First-principles data

Compound  Space group  Theory  Volume per atom [Å³ per atom]
TaNb3WC5  R3m  PET-MAD-S 1.6 (machine-learned potential)  11.1
Fe₂Co₃Ag₃  Pmmm  EAM (force field)  13.8